Computed values

When Si5As6H2 (space group I-43m, #217) is calculated with r²SCAN, the compression modulus is 40 GPa.

We ran r²SCAN on Laves phase Mg2Ir3Si and found that its compression modulus is 192 GPa.

When NpTa3B4O16 (space group C222, #21) is calculated with r²SCAN, the compression modulus is 280 GPa.

We ran r²SCAN+U on CuAu2O4 (space group I41/a, #88) and found that its compression modulus is 53 GPa.

We ran PBEsol on MnIrP8 (space group C2/c, #15) and found that its compression modulus is 160 GPa.

When FeVO3 (space group R3c) is calculated with r²SCAN+U, the compression modulus is 219 GPa.

We ran PBEsol on Mo2Co (space group I4/mcm, #140) and found that its compression modulus is 286 GPa.

We ran r²SCAN on ordered Hf0.75Zr0.25O2 (space group P1, #1) and found that its compression modulus is 218 GPa.

We ran r²SCAN on K3Ag2 (space group C2/c) and found that its compression modulus is 11 GPa.

When CuBe2CoO4 (space group R3m) is calculated with r²SCAN+U, the compression modulus is 212 GPa.

We ran r²SCAN on Pr2Fe2O3S2 (space group I4/mmm, #139) and found that its compression modulus is 96 GPa.

We ran r²SCAN+rVV10 on CaAg2(O2)Br2 (space group C2/m, #12) and found that its compression modulus is 60 GPa.

When Li5TaO5 (space group C2/m, #12) is calculated with r²SCAN, the compression modulus is 110 GPa.

We ran r²SCAN+rVV10 on CdTe (space group Pm-3n, #223) and found that its compression modulus is 33 GPa. Measurements on CdTe (cubic, F-43m) find a bulk modulus of 42.4 GPa (298 K).

When Cd2GeAs4 (space group Pnma, #62) is calculated with r²SCAN+rVV10, the compression modulus is 52 GPa.

When PbS2 (space group P-3m1, #164) is calculated with r²SCAN+rVV10, the compression modulus is 34 GPa.